First-principles data

Crystal; Symmetry; Case; Method; Result
Pt4CuAl; C2/m; -; DFT-r2SCAN; volume 14.4 A^3/atom
TaTi₂ScC₄; R3̄m; -; DFT-r2SCAN; K0 246 GPa
Nb₂TeBr₃; P1̄; -; r²SCAN+D4; "shear modulus G 17 GPa; Young's modulus E 43 GPa"
Ba₂Sr₃O₉; I4/mmm; (112) facet; DFT-r2SCAN; surface energy 0.54 J/m^2